DFT results

When the (100) surface of Mg7Zn2Al2 (space group C2/m) (10.6 Å film) is calculated with r2SCAN-L (remark: doubtful: it includes the strain energy of another functional's geometry), the surface energy γ is 0.80 J/m^2. We ran HISS on the (100) surface of PtRh<sub>2</sub>V (space group #40) (4.3 Å thick film) (remark: doubtful: it includes the strain energy of another functional's geometry) and found that its surface energy γ is 2.26 J/m^2. When the (001) surface of BaMoO4 (space group P21/m) (14.9 Å film) is calculated with HSE06, the surface energy γ is 0.25 J/m^2. When the (100) surface of HfSc<sub>2</sub>P<sub>2</sub> (space group #127) (13.8 Å thick film) is calculated with HSE12 (remark: doubtful: it includes the strain energy of another functional's geometry), the surface energy γ is 1.95 J/m^2. When the (001) surface of GaYF<sub>6</sub> (space group #225) (8.1 Å thick film) is calculated with BLYP (remark: doubtful: it includes the strain energy of another functional's geometry), the surface energy γ is 0.59 J/m^2. We ran PBEsol on the (010) surface of Ni<sub>5</sub>Fe (space group #65) (5.2 Å thick film) and found that its surface energy γ is 2.62 J/m^2. We ran HSE06 on the (001) surface of MgBaO<sub>2</sub> (space group #62) (18.0 Å thick film) (remark: doubtful: it includes the strain energy of another functional's geometry) and found that its surface energy γ is 0.86 J/m^2. We ran PBEsol on the (001) surface of YRu4P2 (space group P42/mnm) (7.5 Å film) and found that its surface energy γ is 2.52 J/m^2. We ran PET-OMat-S (machine-learned potential) on the (110) surface of InPdBa (space group #198) (10.1 Å thick film) and found that its surface energy γ is 0.44 J/m^2. When the (110) surface of AlAgO<sub>2</sub> (space group #122) (5.2 Å thick film) is calculated with HSE06, the surface energy γ is 1.32 J/m^2. We ran HISS+SOC on the (110) surface of ZnPdRhMg (space group #216) (8.6 Å thick film) (remark: doubtful: it includes the strain energy of another functional's geometry) and found that its surface energy γ is 1.54 J/m^2. We ran r2SCAN on the (10-10) surface of Zn<sub>3</sub>Au<sub>2</sub>PdZr<sub>3</sub> (space group #189) (19.3 Å thick film) (remark: doubtful: it includes the strain energy of another functional's geometry) and found that its surface energy γ is 1.89 J/m^2. When the (110) surface of NbCoCuIn (space group F-43m) (4.3 Å film) is calculated with r2SCAN+rVV10, the surface energy γ is 1.98 J/m^2. We ran HSE06 on the (100) surface of CuIrS2 (space group P2/m) (17.7 Å film) and found that its surface energy γ is 0.79 J/m^2. We ran r2SCAN on the (101) surface of scheelite-type BiLiF<sub>4</sub> (4.8 Å thick film) and found that its surface energy γ is 0.52 J/m^2. We ran r2SCAN+rVV10 on the (100) surface of Al<sub>5</sub>Cu<sub>4</sub>Co (space group #12) (5.0 Å thick film) (remark: doubtful: it includes the strain energy of another functional's geometry) and found that its surface energy γ is 1.98 J/m^2. We ran PET-MAD-S 1.6 (machine-learned potential) on the (100) surface of CuRu<sub>4</sub>Nb<sub>3</sub> (space group #139) (11.0 Å thick film) and found that its surface energy γ is 2.45 J/m^2. When the (100) surface of CoZr<sub>2</sub>Ge (space group #11) (10.1 Å thick film) is calculated with HISS (remark: doubtful: it includes the strain energy of another functional's geometry), the surface energy γ is 1.50 J/m^2. We ran SevenNet-l3i5 (machine-learned potential) on the (010) surface of CsLiCdO2 (space group P-1) (5.6 Å film) and found that its surface energy γ is 0.39 J/m^2. We ran SevenNet-0 (machine-learned potential) on the (100) surface of SnPd<sub>5</sub> (space group #65) (8.0 Å thick film) and found that its surface energy γ is 1.26 J/m^2. We ran HISS on the (100) surface of Bi<sub>2</sub>GaIn<sub>6</sub> (space group #12) (9.2 Å thick film) (remark: doubtful: it includes the strain energy of another functional's geometry) and found that its surface energy γ is 0.32 J/m^2. We ran SevenNet-0 (machine-learned potential) on the (001) surface of AgAu<sub>2</sub> (space group #139) (12.3 Å thick film) and found that its surface energy γ is 0.69 J/m^2. We ran r2SCAN on the (010) surface of PbSnSSe (space group P21/m) (4.2 Å film) and found that its surface energy γ is 0.16 J/m^2. When the (10-11) surface of Ta<sub>2</sub>SrO<sub>6</sub> (space group #162) (10.4 Å thick film) is calculated with MACE-MPA-0 (machine-learned potential), the surface energy γ is 0.68 J/m^2.